diamond cubic Si (Fd-3m), Au on Si's site next to interstitial F, charge -1, spin 1/2, about Cs symmetry, nucleus: Si with 4 Si at 2.35 to 2.36 Å, 3.79 Å from the atom with the most spin
functional: HSE06 hybrid DFT
remark: sensitive to the k-mesh; the isotropic part lacks core polarization
smallest-magnitude principal value of the ²⁹Si hyperfine tensor: -23.6 MHz
²⁹Si A-tensor principal component of second-largest magnitude: -24.5 MHz
²⁹Si HF tensor principal value Aii (largest in magnitude): -35.6 MHz

zinc-blende silicon carbide, carbon–silicon divacancy (VC–VSi), 3C polytype, charge -1, spin 1/2, about Cs symmetry, nucleus: Si with 4 C at 1.88 to 1.89 Å, 4.63 Å from the atom with the most spin, mean of 2 alike
functional: HSE06 hybrid DFT
remark: the isotropic part lacks core polarization
smallest-magnitude principal value of the ²⁹Si hyperfine tensor: -4.44 MHz
²⁹Si A-tensor principal component of second-largest magnitude: -4.66 MHz
²⁹Si HF tensor principal value Aii (largest in magnitude): -7.91 MHz